DFT results

crystal; symmetry; system; functional; remark; result
H4MnO2Cl2; C2/m; -; DFT (PBEsol); not the ground state; max. atomic spin moment ms 4.036 μB
(1 0 1)-oriented tetragonal thallium indium diselenide surface; I4/mcm, #140; 10.4 Å thick layer; DFT (PBEsol); -; ionization potential (IP) 4.81 eV
(10-10)-oriented stage-1 LiC6 surface; -; 11.2 Å thick layer; PBE+D3(BJ); -; average DOS within approximately ±0.2 eV of the Fermi level 0.281 states/eV per atom
(11-20)-oriented Ga1 In1 Sb2 surface; P3m1, #156; 11.1 Å thick layer; hybrid DFT (HSE06); -; electron affinity χ 3.66 eV
magnesium metatitanate; -; 2D slab; r²SCAN+D3(BJ)-ATM; -; ionization potential (IP) 5.39 eV
(1 0 0)-oriented C1 Nb1 Ta1 Te1 surface; Imm2, #44; 8.0 Å thick layer; PET-MAD-S 1.6 (machine-learned potential); -; γ_surf 1.16 J m-2
(11-20)-oriented Mg3 S1 Te2 surface; P3m1, #156; 8.7 Å thick layer; DFT (PBEsol); -; ionization potential (IP) 5.83 eV
(1 0 0)-oriented Cd1 S2 Se1 Zn2 surface; Imm2, #44; 4.0 Å thick layer; revPBE; doubtful: it includes the strain energy of another functional's geometry; γ_surf 0.27 J m-2
Janus PtSSe; -; 2D slab, N = 3 layers; optB88-vdW; doubtful; ionization potential (IP) 5.76 eV
WMoO6; Pmc21; -; HSE06@PBE; -; theoretical Eg^dir 3.976 eV
ZrPtGe2; Pmn21; -; PET-OMAD-S (machine-learned potential); -; formation energy from the elements -0.64 eV atom⁻¹
(1 0 0)-oriented Cd2 Sn1 Te3 surface; I4/mmm, #139; 4.4 Å thick layer; DFT-LDA; -; ionization potential (IP) 5.27 eV